* C15 LaRh2: DFT (r2SCAN) net magnetic moment μ 0.00 Bohr magnetons per atom
* monoclinic PbHf7O15 (P2_1, #4): DFT (r2SCAN) net magnetic moment μ 0.00 Bohr magnetons per atom